DFT results

When Ge3Si2C (#8) (biaxially strained by +2% in the (001) plane) is calculated with HSE06, the theoretical energy band gap is 0.00 eV. We ran TASK on SrPbZn2O2S2 (#156) (under uniaxial strain of +1.2% in the [11-20] direction) and found that its theoretical energy band gap is 3.64 eV. In the lab, AgAlGeSe4 (phase not stated) shows a band gap of 2.02 eV. When AgAlGeSe4 (I-4) is calculated with HSEsol, the theoretical energy band gap is 2.48 eV. When BaGa4O7 (#31) (biaxially strained by -0.5% in the (001) plane) is calculated with PBEsol, the theoretical energy band gap is 2.77 eV.